DFT results

| Crystal | Symmetry | Case | Theory | Result |
|---|---|---|---|---|
| ZrPtS4 | P2/m | - | PET-OMAD-S+D3(BJ) (machine-learned potential) | lowest optical phonon frequency at Γ (imaginary shown as negative) -94.59 cm-1 |
| NiRu | No. 123 | - | r2SCAN | lowest optical phonon frequency at Γ (imaginary shown as negative) 183.7 cm-1 |
| AgCo3 | No. 47 | - | EAM (force field) | lowest optical phonon frequency at Γ (imaginary shown as negative) 114.2 cm-1 |
| FeTi | No. 221 | under biaxial strain of +1.2% in the (001) plane | r2SCAN | lowest optical phonon frequency at Γ (imaginary shown as negative) 249.1 cm-1 |
| MoCrO6 | No. 25 | - | PET-OMat-S (machine-learned potential) | lowest optical phonon frequency at Γ (imaginary shown as negative) -399.6 cm-1 |
| Sn3Se2Te | No. 164 | under biaxial strain of +0.75% in the (0001) plane | SevenNet-0 (machine-learned potential) | lowest optical phonon frequency at Γ (imaginary shown as negative) -42.66 cm-1 |
| AlGaInP3 | No. 156 | under biaxial strain of +2% in the (0001) plane | PBEsol | lowest optical phonon frequency at Γ (imaginary shown as negative) 58.20 cm-1 |
| ZrTe2 | - | 2D slab | PBEsol | lowest optical phonon frequency at Γ (imaginary shown as negative) 98.19 cm-1 |
| Zr2I3Br3 | No. 6 | - | PET-OMat-S+D3(BJ) (machine-learned potential) | lowest optical phonon frequency at Γ (imaginary shown as negative) 46.72 cm-1 |
| GaIn2AsSb2 | No. 156 | P = 4.5 GPa | RPBE | lowest optical phonon frequency at Γ (imaginary shown as negative) 29.66 cm-1 |
| Ga2PdLi | No. 225 | - | AM05 | lowest optical phonon frequency at Γ (imaginary shown as negative) 136.4 cm-1 |
| HfSi5Ge6 | No. 156 | - | PET-MAD-S 1.6 (machine-learned potential) | lowest optical phonon frequency at Γ (imaginary shown as negative) 10.86 cm-1 |
| WZ InP | - | - | GFN1-xTB (tight binding) | lowest optical phonon frequency at Γ (imaginary shown as negative) 46.36 cm-1 |
| AlGa2As2Sb | No. 156 | uniaxial [11-20] strain of +0.5% | r2SCAN | lowest optical phonon frequency at Γ (imaginary shown as negative) 50.42 cm-1 |
| CaBe2As2 | P-3m1 | +1% uniaxial strain along [0001] | r2SCAN | lowest optical phonon frequency at Γ (imaginary shown as negative) 92.46 cm-1 |
| NiPd2Co | No. 8 | - | SevenNet-l3i5 (machine-learned potential) | lowest optical phonon frequency at Γ (imaginary shown as negative) 93.95 cm-1 |
| RbI | - | sheet | LDA | lowest optical phonon frequency at Γ (imaginary shown as negative) 19.38 cm-1 |
| Mo3N2 | No. 166 | - | PET-MAD-S 1.6 (machine-learned potential) | lowest optical phonon frequency at Γ (imaginary shown as negative) -52.42 cm-1 |
| Sb2Te3 | R-3m | - | PET-MAD-S 1.6+D3(BJ) (machine-learned potential) | lowest optical phonon frequency at Γ (imaginary shown as negative) 51.62 cm-1 |
| MgSrI4 | No. 166 | - | PBE | lowest optical phonon frequency at Γ (imaginary shown as negative) -132.1 cm-1; mean clamped-ion dielectric constant 4.494; direction-averaged n(0) 2.120; signed birefringence (n_ε − n_ω) -0.090 |
| C15 Pt2Ca | - | - | rev-vdW-DF2 | lowest optical phonon frequency at Γ (imaginary shown as negative) 70.57 cm-1 |
| Cd2PI | R3m | +1.5% biaxial strain in the (0001) plane, other dimensions held | PET-OMat-S+D3(BJ) (machine-learned potential) | lowest optical phonon frequency at Γ (imaginary shown as negative) 30.79 cm-1 |
| GeSi3 | No. 115 | under biaxial strain of -1.5% in the (100) plane | PBEsol | lowest optical phonon frequency at Γ (imaginary shown as negative) 104.7 cm-1 |
| SrTiO3 | P4mm | - | MACE-MPA-0 (machine-learned potential) | lowest optical phonon frequency at Γ (imaginary shown as negative) -73.99 cm-1 |